DFT results

Q: What does DFT (PBEsol) give for the (110) surface of Pd5Ag4Zn [P4/mmm] (4.0 Å film)?
A: The density of states within about 0.2 eV of the Fermi energy is 0.607 states/eV per atom.

Task: estimate the HSE06 hybrid DFT result for a slab cut parallel to the (010) plane of Ag$_5$Sn intermetallic (about 9 Å thick ({110} on the underlying cubic axes)).
Answer: density of states within about 0.2 eV of the Fermi energy 0.195 states/eV per atom